Simulation summary

ScMn₂P₂ (space group I4/mmm, No. 139) by r²SCAN (remark: doubtful: it relaxed to a cell whose proportions differ from the given one's by over 8%) → density of states within about 0.2 eV of the Fermi level 0.387 states/eV per atom, spin polarisation near the Fermi level 11.32 %, largest spin moment on one atom 2.392 μB
TaP (space group I4₁md, No. 109), +2% [001] uniaxial strain, lateral dimensions fixed by SCAN+rVV10 → energy relative to the unstrained cell 5.223 meV/atom, uniaxial stress, positive in tension 5.676 GPa
Sn₂TiS₄Se₂ (space group C2/m, No. 12) by rVV10 → density of states within about 0.2 eV of the Fermi level 0.231 states/eV per atom
Ir₃Ni (space group R-3m, No. 166) by MACE-MPA-0 (machine-learned potential) (remark: without LO-TO splitting) → highest zone-center phonon 225 cm⁻¹
Fe2Rh5Si (space group Pbam) by r2SCAN+rVV10 → volume 13 Å³ per atom
SrLi₆F₈ (space group R-3, No. 148) by r²SCAN → volume 10 Å³ per atom
Hf₃Pt₄Ge₄ (space group Immm, No. 71) by vdW-DF3-opt1 → volume 17 Å³ per atom
YGaF₆ (space group Fm-3m, No. 225) by r²SCAN → electron effective mass 0.61 electron masses
Li₂MgI₄ (space group Cmmm, No. 65) by LAK → electron effective mass 0.45 electron masses
Mg₂HfZrRh₂Ga₂ (space group Fmm2, No. 42) by PET-MAD-S 1.6 (machine-learned potential) → volume 17 Å³ per atom
BaSrMnZn₂As₂O₂ (space group I4mm, No. 107), under biaxial strain of +0.5% in the (001) plane by BEEF-vdW → computed band gap 0.0 eV
MnPtAl (space group P6₃/mmc, No. 194) by BEEF-vdW → transverse speed of sound in a polycrystal 2.102 km/s, elastic Debye temperature 283.8 K